First-principles data

compound, space group, system, theory, result
MgZr2In, I4/mmm, "(100) surface, 10.9 Å film", GGA-PBEsol, calculated VBM–CBM gap 0.00 eV
CrMnAl₂, "P4mm, tetragonal", "(1 1 0) surface, 10.2 Å film", vdW-DF, D(E) averaged from about 0.2 eV below to about 0.2 eV above EF 0.675 states/eV per atom